Simulation summary

- orthorhombic NbFeMnO6 in Pna21, element: Li: r2SCAN+U mean potential for lithium intercalation 3.64 V, specific capacity Q at full Li insertion 87 mAh/g
- orthorhombic CrZnF7 in Imma, element: Li: r2SCAN+U mean potential for lithium intercalation 6.03 V, specific capacity Q at full Li insertion 104 mAh/g
- triclinic Cr2CuO7 in P1, element: Li: r2SCAN+U mean potential for lithium intercalation 3.83 V, specific capacity Q at full Li insertion 94 mAh/g
- triclinic Cr2F9 in P1, element: Li: r2SCAN+U mean potential for lithium intercalation 6.32 V, specific capacity Q at full Li insertion 95 mAh/g